Computed values

[r²SCAN] BAs (F-43m), in compression along [111], other stresses relaxed: shortest B-As distance (among the unstrained crystal's neighbours, at the highest stress) = 1.88 Å, longest B-As distance (among the unstrained crystal's neighbours, at the highest stress) = 2.08 Å